DFT results

When C10H14CuIS2 (C2/m, No. 12) is calculated with r²SCAN+rVV10, the Vzz(Cu) is -1.23 ×10²¹ V/m², the EFG asymmetry parameter η at the Cu site is 0.65, the size of the Cu NMR quadrupolar coupling CQ is 6.54 MHz, the Cu NQR frequency ν_NQR (highest line) is 3.49 MHz, the Vzz(S) is -23.0 ×10²¹ V/m² and the EFG asymmetry parameter η at the S site is 0.63.

We ran r2SCAN on LaZn5 (Cmmm) and found that its Vzz(La) is 5.18 ×10²¹ V/m², its EFG asymmetry parameter η at the La site is 0.47, its size of the La NMR quadrupolar coupling CQ is 25.8 MHz and its La NQR frequency ν_NQR (highest line) is 5.40 MHz.